Computed values

formula	symmetry	case	method	result
MoVTe4	-	sheet	DFT-PBE	mean distance to the closest neighbouring atom 2.718 Å; thickness excluding van der Waals radii 4.141 Å; a 3.323 Å; b lattice parameter 6.404 Å; average distance from the V site to its 8 nearest neighbors 2.771 Å
ordered Sn0.4Si0.6	R-3m, #166	on the lattice of Ge2Si3	DFT-PBEsol	mean distance to the closest neighbouring atom 2.352 Å; average distance from the Sn site to its 4 nearest neighbors 2.492 Å
Ni3In2Sb2	C2/m	+1.5% shear strain between [100] and [010]	DFT-PBE	mean distance to the closest neighbouring atom 2.622 Å; smallest first-neighbour distance of nickel 2.620 Å; maximum first-shell Ni–neighbour separation r_max 2.781 Å
TaN	P-6m2, #187	on the lattice of WN	DFT-PBE	mean distance to the closest neighbouring atom 2.201 Å; average distance from the Ta site to its 6 nearest neighbors 2.201 Å